Calculated properties

Crystal & Symmetry & Case & Theory & Result \\
\hline
Hf2CoAl8 & Cmmm & - & SOGGA & mean density of states in a window of roughly ±0.4 eV centred on E$_{F}$ 0.376 states/eV per atom \\
UCu$_{2}$P$_{2}$O$_{10}$ & No. 12 & N$_{O}$ (site 4 of 4), 1/20 substitution & DFT-PBEsol & total spin moment m$_{s}$ of the cell 1 Bohr magnetons; maximum spin magnetic moment on a single atom 0.610 Bohr magnetons \\
Sc4C2STe & Amm2 & - & DFT-r2SCAN & mean density of states in a window of roughly ±0.4 eV centred on E$_{F}$ 0.199 states/eV per atom \\
MgY$_{2}$Se$_{3}$ & No. 139 & - & DFT-r2SCAN & mean density of states in a window of roughly ±0.2 eV centred on E$_{F}$ 0.286 states/eV per atom \\